{"compound": "orthorhombic HfSnGe₂O₈(100) surface", "space_group": "Imm2, orthorhombic", "system": "9.8 Å film", "method": "PBEsol", "ionization potential [eV]": 7.15}